DFT results

Si(100)-(2×1), with one F on each dimer atom, etch step (*Si)2(*SiF)SiF + HF(g) → (*Si)2SiF2 + *SiHF (HF breaking the Si-Si dimer bond; doped with As; As in place of a subsurface Si, two bonds from the site), 1.18 nm² cell by r2SCAN+rVV10 (remark: this method missed its lab check on barriers; a state is metallic, and so sensitive to the k-mesh; for very heavy doping, and the dopant's effect is uncertain by about 0.1 eV) → activation barrier relative to the adsorbed reactants 1.58 eV, ETS (relative to separated reactants) 1.15 eV, reverse activation barrier 2.72 eV